First-principles data

crystal, space group, case, functional, average outward breathing displacement of the defect's nearest neighbours [Å], maximum host-atom displacement Δr_max [Å]
WMoCu2Al8, No. 149, "neutral Mo antisite on the Cu site (next to 9 Al and 3 W), 36-atom simulation cell", r²SCAN, 0.019, 0.136